Calculated properties

We ran DD-PBE0 on HSE06 geometries on In on Zn's site next to a vacancy of Zn in wurtzite ZnO (P63mc) (charge 0, spin 1/2, about C1 symmetry, nucleus: Zn with 4 O at 1.94 to 2.00 Å, 2.0 Å from the atom with the most spin) and found that its quadrupole coupling constant of ⁶⁷Zn is 16.5 MHz and its N↑ − N↓ in the atom's Voronoi cell is 0.006 electrons.
We ran HSE06 on Al on Ga's site next to a vacancy of Ga in InGaZnO4 (P2/m) (Ga and Zn ordered in rows, charge -2, spin 1/2, about Cs symmetry, nucleus: Zn with 5 O at 1.99 to 2.08 Å, 2.08 Å from the atom with the most spin, mean of 2 alike) (remark: the sign means little, as η is near 1) and found that its quadrupole coupling constant of ⁶⁷Zn is -20.5 MHz and its asymmetry parameter of the electric-field-gradient (EFG) tensor is 0.92.